Simulation summary

## (10-16) twin boundary of TaN with the WC structure
r2SCAN + Landauer transport results
remark: this method missed its lab check on pure metals' clean boundaries; sensitive to the cell, as the crystal has few channels; may not be converged
resistance-area product: 245 fΩ m²
1 − T̄ (T̄ = mean electron transmission probability): 85.3 %
G/A (Landauer): 0.003489 ×10¹⁵ S/m²

## Σ7 (41-50)[0001] symmetric tilt grain boundary in hcp Hf
PBEsol + spin-orbit coupling + Landauer transport results
remark: the same calculation in r2SCAN missed its lab check; may include another fault beside the boundary; a lower structure may exist; may depend on the cell's size; the boundary is a wide layer
resistance-area product: 3.04 fΩ m²
1 − T̄ (T̄ = mean electron transmission probability): 60.5 %
G/A (Landauer): 0.1986 ×10¹⁵ S/m²